Simulation summary

Calculations on C atoms randomly occupying interstitial sites in tungsten silicide (WSi<sub>2</sub>) (#139) (c = 5.8/100 per lattice site) with PBEsol (remark: the interstitials may not be on their most stable site) yield a shortest C–C distance of 2.67 Å, a shortest C–W distance of 2.00 Å, a shortest C–Si distance of 1.82 Å, a shortest W–W distance of 2.98 Å, a shortest W–Si distance of 2.45 Å and a shortest Si–Si distance of 2.44 Å.
With PBEsol, we obtain for a-Ta<sub>30</sub>Al<sub>45</sub>C<sub>25</sub> (melted and then quenched) (remark: some light atoms bonded to each other; a learned potential made the glass) a shortest C–C distance of 1.46 Å, a shortest C–Ta distance of 2.02 Å, a shortest C–Al distance of 1.94 Å, a shortest Ta–Ta distance of 2.73 Å, a shortest Ta–Al distance of 2.57 Å and a shortest Al–Al distance of 2.47 Å.
With PBEsol, we obtain for randomly placed interstitial C atoms in W (Im-3m) (12.0 per 100 lattice sites) a shortest C–C distance of 2.58 Å, a shortest C–W distance of 1.88 Å and a shortest W–W distance of 2.46 Å.
Calculations on C atoms randomly occupying interstitial sites in intermetallic NiAl (#221) (concentration of 11.8 per 100 lattice sites, starting from the MLIP-selected site) with PBEsol (remark: the interstitials may not be on their most stable site; many interstitials left their starting site; many defects may have changed form on relaxing; a cell changed shape, which a film might not allow) yield a shortest C–C distance of 2.89 Å, a shortest C–Al distance of 1.94 Å, a shortest C–Ni distance of 1.81 Å, a shortest Al–Al distance of 2.60 Å, a shortest Al–Ni distance of 2.26 Å and a shortest Ni–Ni distance of 2.40 Å.
Calculations on randomly distributed C_N substitutional defects in zirconium nitride (ZrN) (#225) (12.0 defects per 100 lattice sites, i.e. 24% of the N sublattice) with PBEsol yield a shortest C–C distance of 3.23 Å, a shortest C–N distance of 3.19 Å, a shortest C–Zr distance of 2.26 Å, a shortest N–N distance of 3.18 Å, a shortest N–Zr distance of 2.26 Å and a shortest Zr–Zr distance of 3.20 Å.
Calculations on C atoms randomly occupying interstitial sites in Co (#194) (6.2 per 100 host sites, ferromagnetic initial configuration) with PBEsol yield a shortest C–C distance of 2.61 Å, a shortest C–Co distance of 1.80 Å and a shortest Co–Co distance of 2.33 Å.
Calculations on randomly distributed C_Si substitutional defects in nickel silicide (NiSi<sub>2</sub>) (#225) (5.8 defects per 100 lattice sites, i.e. 9% of the Si sublattice) with PBEsol (remark: many defects may have changed form on relaxing) yield a shortest C–C distance of 2.80 Å, a shortest C–Ni distance of 1.86 Å, a shortest C–Si distance of 1.83 Å, a shortest Ni–Ni distance of 2.40 Å, a shortest Ni–Si distance of 2.15 Å and a shortest Si–Si distance of 2.40 Å.